At the HSE06 level, a neutral P interstitial in Sr2NiCuP2 (P-6m2) (24-atom cell, from the pure elements) (remark: doubtful: it includes the strain energy of another functional's geometry) shows a defect formation energy of 0.23 eV.
According to vdW-DF-cx, a neutral Fe vacancy (V(Fe)) in Al3FeSi2 (I4cm) (24-atom supercell, referenced to the pure elements) (remark: doubtful: it includes the strain energy of another functional's geometry) has a defect formation energy of 2.85 eV.
According to r²SCAN, a neutral O vacancy (V(O)) (site 2 of 8) in ordered Mg0.25Cd0.375Zn0.375O (Pm) (32-atom supercell, referenced to the pure elements) has a defect formation energy of 3.60 eV.
According to r²SCAN, a neutral Pd-on-Pt antisite (site 5 of 5) in RuPt14Pd (P4/mmm) (32-atom cell, from the pure elements) has a defect formation energy of -0.04 eV.
According to HSE06, a neutral Ag vacancy (V(Ag)) (3-fold site) in PtAg3F7 (Cm) (33-atom supercell, referenced to the pure elements) (remark: doubtful: it includes the strain energy of another functional's geometry) has a defect formation energy of 1.61 eV.
According to MACE-MPA-0 (machine-learned potential), a neutral Au vacancy (next to 6 Au, 2 Ga and 6 Mg) in Mg5Au6Ga (C2/m) (24-atom cell, from the pure elements) has a defect formation energy of 0.81 eV.
At the GGA-PBEsol level, a neutral Pd vacancy (next to 2 Al, 6 Pd and 4 Sc) in Sc2Pd5Al (Pbam) (32-atom cell, from the pure elements) shows a defect formation energy of 1.75 eV.
According to PET-MAD-S 1.6+D3(BJ) (machine-learned potential), a neutral Si vacancy (V(Si)) (next to 1 Si and 3 Sn) in ordered Sn0.4375Ge0.3125Si0.25 (P1) (32-atom supercell, referenced to the pure elements) has a defect formation energy of 1.47 eV.
At the MACE-MPA-0 (machine-learned potential) level, a neutral I vacancy (V(I)) (next to 6 Cs) in MnCs3I5 (I4/mcm) (36-atom supercell, referenced to the pure elements) shows a defect formation energy of 1.71 eV.
According to GGA-PBEsol, a neutral H interstitial (H(i)) in ZnMgGe3O8 (Cm) (26-atom supercell, referenced to the pure elements) has a defect formation energy of 1.35 eV.
At the HSE06 level, a neutral Al interstitial (Al(i)) in AlLa2Si (Amm2) (48-atom supercell, referenced to the pure elements) (remark: doubtful: it includes the strain energy of another functional's geometry) shows a defect formation energy of 2.07 eV.
According to GGA-PBEsol, neutral Cu on the Ni site (Cu(Ni)) (site 1 of 4) in Cu2Ni9Cr (P4/mmm) (48-atom supercell, referenced to the pure elements) has a defect formation energy of 0.39 eV.
According to r²SCAN, neutral vanadium on the Ta site in TaVO4 (P2/c) (24-atom supercell, referenced to the pure elements) has a defect formation energy of 2.16 eV.
According to r²SCAN, neutral C on the N site (C(N)) (site 2 of 3) in Zr4Hf2CN5 (Pmmm) (48-atom supercell, referenced to the pure elements) has a defect formation energy of 1.44 eV.
According to PET-OMat-S (machine-learned potential), a neutral Fe vacancy in TaFe2Sn (Fm-3m) (32-atom cell, from the pure elements) (remark: not the ground state) has a defect formation energy of 0.31 eV.
According to HSE06, a neutral Ga vacancy (site 1 of 3) in Ga3Al5P8 (R3m) (48-atom cell, from the pure elements) (remark: doubtful: it includes the strain energy of another functional's geometry) has a defect formation energy of 5.66 eV.
At the HSE06 level, a neutral Ge vacancy (4-fold site) in La2NbIr4Ge3 (P-4m2) (30-atom cell, from the pure elements) (remark: doubtful: it includes the strain energy of another functional's geometry) shows a defect formation energy of 3.64 eV.
At the HSE06 level, neutral As on the In site (As(In)) (site 3 of 4) in ordered InP0.875As0.125 (Pmmm) (32-atom supercell, referenced to the pure elements) (remark: doubtful: it includes the strain energy of another functional's geometry) shows a defect formation energy of 0.54 eV.
At the r2SCAN+rVV10 level, a neutral Al vacancy (V(Al)) (next to 3 As and 1 Sb) in Al2Ga4As3Sb3 (P3m1) (36-atom supercell, referenced to the pure elements) (remark: doubtful: it includes the strain energy of another functional's geometry) shows a defect formation energy of 3.63 eV.
According to PET-MAD-S 1.6 (machine-learned potential), a neutral Si vacancy (next to 2 Mo, 5 Si and 3 Ta) in TaMo2Si6 (C222) (36-atom cell, from the pure elements) has a defect formation energy of 1.33 eV.
According to HSE06, a neutral O vacancy (V(O)) (next to 2 In and 1 Tl) in InTlK2O4 (P2/m) (32-atom supercell, referenced to the pure elements) (remark: doubtful: it includes the strain energy of another functional's geometry) has a defect formation energy of 3.18 eV.
At the GAM level, a neutral Se vacancy (V(Se)) (next to 3 Cd and 1 Zn) in ZnCdMgSe3 (P3m1) (48-atom supercell, referenced to the pure elements) (remark: doubtful: it includes the strain energy of another functional's geometry) shows a defect formation energy of 1.62 eV.
At the GGA-PBEsol level, a neutral Mg vacancy in RbMgBi (P4/nmm) (24-atom cell, from the pure elements) (remark: doubtful) shows a defect formation energy of 2.11 eV.
At the LDA level, a neutral Se vacancy (site 2 of 4) in Mo4SSe4Te3 (Cm) (24-atom cell, from the pure elements) (remark: doubtful: it includes the strain energy of another functional's geometry) shows a defect formation energy of 3.62 eV.
According to GGA-PBEsol, a neutral H interstitial in Pt4Pd4Bi (I4/mmm) (27-atom cell, from the pure elements) has a defect formation energy of 0.03 eV.
At the r2SCAN+D3(BJ) level, neutral Te on the Ti site (Te(Ti)) in MoTiS2Te2 (P-6m2) (24-atom supercell, referenced to the pure elements) shows a defect formation energy of 4.91 eV.
According to MACE-MPA-0 (machine-learned potential), a neutral V-on-Al antisite in V3Al (Fm-3m) (32-atom cell, V-rich) has a defect formation energy of -0.32 eV.
According to GGA-PBEsol, a neutral Sc interstitial in Sc4AuGa3 (Pmm2) (32-atom cell, from the pure elements) has a defect formation energy of 2.74 eV.
According to PET-OMat-S (machine-learned potential), a neutral La vacancy (V(La)) in HfLaP2 (R-3m) (28-atom supercell, referenced to the pure elements) has a defect formation energy of 3.70 eV.
At the LDA level, a neutral Au vacancy (V(Au)) (next to 3 Au, 4 Rh and 7 Zn) in Zn4Au3Rh2 (P-3m1) (36-atom supercell, referenced to the pure elements) (remark: doubtful: it includes the strain energy of another functional's geometry) shows a defect formation energy of 1.49 eV.
According to r²SCAN, a neutral O interstitial in InAl5As6 (P1) (36-atom cell, from the pure elements) has a defect formation energy of -1.64 eV.
At the BEEF-vdW level, a neutral vanadium vacancy (Vac(V)) (12-fold site) in CrV5 (P63/mmc) (V-rich environment, 36 atoms per supercell) (remark: doubtful: it includes the strain energy of another functional's geometry) shows a defect formation energy of 1.95 eV.